{"formula": "diffusion of Co along the coincidence interface between Cu(111) and N-terminated TiN(111)", "case": "matched at 4:3 surface cells, rotated by 30°, TiN strained by -2.4% and -2.4%", "xc": "PBEsol", "remark": "the same calculation in r2SCAN missed its lab check; an idealized interface", "excess energy of Co on a substitutional site over the most favorable Co configuration there [eV]": 0.00, "energy of substitutional Co paired with an Cu-site vacancy, relative to the lowest-energy Co state there [eV]": 0.49}
{"formula": "Co diffusion along the coincidence interface of Ru(0001) with Si-terminated 3C-SiC(111)", "case": "matched at 4:3 surface cells, rotated by 30°, SiC strained by 1.4% and 1.4%", "xc": "PBEsol", "remark": "the same calculation in r2SCAN missed its lab check; an idealized interface", "excess energy of Co on a substitutional site over the most favorable Co configuration there [eV]": 0.00, "energy of substitutional Co paired with an Ru-site vacancy, relative to the lowest-energy Co state there [eV]": 1.99, "energy of interstitial or interstitialcy Co above the most favourable Co configuration there [eV]": 2.08}